Computed values

At the LC-ωPBE-D3(BJ)/SMD//B3LYP-D4 level, Si-N bond breaking by H2O (aqueous, Si3N4 cluster model Si(NHSiH₃)(NH₂)₂-NHSiH₃) (model with 3 extra explicit waters, reacting associatively in pure water) (remark: this method missed its lab check; the change with temperature is unreliable; ωB97M-V's Si-N barriers are far below those from measured etch rates) shows a log10 of the Eyring rate per bond in s⁻¹ (80 °C, in pure water) of 0.1 and a log10 of the Eyring rate per bond in s⁻¹ (160 °C, in pure water) of 0.9.
At the r2SCAN meta-GGA level, an O vacancy (charge +1; the missing O was bonded to 3 In; nearest metals In at 2.1 Å, In at 2.2 Å, In at 2.3 Å, Zn at 2.9 Å and Ga at 3.4 Å) in InGaZnO₄ quenched into the amorphous state at 3 K ps⁻¹ (remark: not checked against measurements; a learned potential made the glass; this form is never the stable one in HSE06) shows a standard deviation of the whole ESR pattern from In, Ga and H hyperfine splittings of 278.7 mT, a standard deviation of the whole ESR pattern from In, Ga and H hyperfine splittings (without the nucleus that adds most) of 78.4 mT and a participation ratio of the spin (as a share of a cell of about 170 atoms) of 0.069.
According to CCSD(T)//ωB97X-D3(BJ), gaseous [AlH3]2 (name: aluminium trihydride dimer) (remark: not checked against measurements) has an adiabatic electron affinity (the anion is rearranged) of 0.43 eV and an anion vertical detachment energy (the anion is rearranged) of 2.30 eV.
According to transition-state theory on optB88-vdW//r2SCAN+rVV10, the reaction Si-H* + Hf(NMe2)4 → Si-Hf(NMe2)3* + HNMe2 (Hf(NMe2)4 = tetrakis(dimethylamido)hafnium) at a full inhibitor layer of butylphosphonic acid (bound by BuPO3H2 + H* → PC4H10O3* + H2; 5.1 per nm²) on Si(100)-(2×1), with one H on each dimer atom (1.18 nm² cell, gas at 10 Pa) (remark: not checked against measurements; a surface atom is drawn up, over an unknown barrier; from a constrained structure, not a true saddle; its electronic state is in doubt; other bonds change too; the final products' energy is unknown; with estimated vibrations) has a log10 of the net rate per site in s⁻¹, ignoring competing reactions (150 °C) of -67.4, a log10 of the net rate per site in s⁻¹, ignoring competing reactions (250 °C) of -55.6 and a log10 of the net rate per site in s⁻¹, ignoring competing reactions (350 °C) of -47.5.
At the B2GP-PLYP-D3(BJ)//ωB97X-D3(BJ) level, the gas-phase ion-pair formation e⁻ + ZrCl(NMe2)2 → ZrCl(NMe2)⁺ + NMe2⁻ + e⁻ (remark: not checked against measurements) shows a thermochemical threshold energy at 0 K of 9.79 eV.
According to LDA on PBEsol geometries, random substitution of nitrogen by oxygen in tantalum nitride TaN (Fm3̄m, #225) (concentration 12% on the nitrogen sublattice, 5.8 per 100 sites overall) (remark: the perfect host distorts too; many defects may have changed form on relaxing; a cell changed shape, which a film might not allow; not fully relaxed) has a density of states at the Fermi level of 0.31 states/(eV atom).
At the rev-vdW-DF2//r2SCAN+rVV10 level, the reaction H* → H(g) (desorption of a radical) at a surface Si atom on H-covered 4H-SiC(11-20) (1.07 nm² cell) (remark: not checked against measurements) shows a desorption energy of 3.98 eV.
At the r2SCAN+rVV10 level, H2O adsorbed on a full inhibitor layer of chlorotrimethylsilane (bound by SiMe3Cl → SiC3H9* + Cl*; 2.0 per nm²) on bare (110) face of tungsten (1.48 nm² surface unit cell) (remark: includes a rearrangement of the surface) shows a change in the cell's dipole moment on adsorption (positive if its positive end points outward) of 0.03 e Å, a change in work function on adsorption of -0.03 eV, a zero-point correction to the adsorption energy of 0.08 eV and a harmonic entropy of adsorption (250 °C, 1 bar) of -144 J/(mol K).